| crystal | symmetry | case | theory | remark | mean electron effective mass [m_e] |
|---|---|---|---|---|---|
| monoclinic In$_4$YAl$_3$N$_8$ | Cm, No. 8 | - | SCAN | - | 0.18 |
| rhombohedral Al$_5$As$_4$Sb | R3m, No. 160 | with the lattice vectors of Ga$_5$As$_4$Sb | PBE | - | 0.10 |
| Pb2ZrTiO6 | Pmm2 | -0.5% biaxial strain in the (001) plane | r²SCAN | doubtful | 1.16 |
| monoclinic InGa$_2$Al$_3$Sb$_6$ | Cm, No. 8 | - | PBEsol | - | 0.04 |